* titanium disilicide (TiSi2) [Fddd], isolated 1.24 nm thick (111) slab, shortest axis a, longest axis c, slab of 20 atomic planes terminated by Si on both sides, cut 0.28 Å above the next Si plane, top face carrying an ordered O layer at 4.4 atoms nm⁻², at 300 K with current in the [1-10] direction: PBEsol on rescaled r²SCAN geometries (remark: not checked against measurements; partly reconstructed from the ideal cut; for the clean film: partly reconstructed from the ideal cut) ballistic conductance normalised by that of the bare film for the same transport direction 0.940